[rev-vdW-DF2] amorphous SiO2 surface model (OH coverage = 4.1 nm⁻²), band of the rock of CH3 bonded to N (mixed with the antisymmetric N-C stretch of CH3 bonded to N; the 4th highest in wavenumber of 4 such; 4 modes per cell) at the reacting site after the step O-H* + SiMe2(NMe2)2 → O-SiMe(NMe2)2* + CH4, 1.5 nm² cell (remark: such values missed their lab check in r2SCAN+rVV10; one small patch, and a learned potential made the glass; the product may have lower forms): intensity-weighted ⟨ν̃_harm⟩ = 1054 cm-1